Simulation summary

Q: What does LDA give for C5Ge3Pb2Si6 [P3m1, No. 156] (remark: doubtful: it includes the strain energy of another functional's geometry)?
A: The ΔEf is 0.36 eV atom⁻¹.

Task: estimate the rev-vdW-DF2 result for As2Br2PtZr [Pm, No. 6].
Answer: ΔEf -0.74 eV atom⁻¹

Task: estimate the rVV10 result for Ga2GeTe4 [R3m, No. 160].
Answer: ΔEf -0.15 eV atom⁻¹

Q: What does PBEsol give for Ag2P2S3Te3 [Cm]?
A: The ΔEf is -0.04 eV atom⁻¹.

Task: estimate the PBEsol result for GeSi9 [R3m, No. 160].
Answer: ΔEf 0.00 eV atom⁻¹

Q: What does LDA give for TiWN2 [P-6m2] (remark: doubtful: it includes the strain energy of another functional's geometry)?
A: The ΔEf is -1.66 eV atom⁻¹.

Task: estimate the MACE-MPA-0 (machine-learned potential) result for CaCdS8Sn6 [P-42m, No. 111].
Answer: ΔEf -0.45 eV atom⁻¹

Task: estimate the PBE result for Ge5Nb4V2 [Ibam, No. 72].
Answer: ΔEf -0.43 eV atom⁻¹